Calculated properties

Task: estimate the r²SCAN+D4 result for Bi2Sb6Se5STe6 [Pm] (remark: doubtful: it includes the strain energy of another functional's geometry).
Answer: excess enthalpy over a mechanical mixture of R3m BiSb3Se3Te3 and R3m BiSb3S3Te3 2.901 meV per atom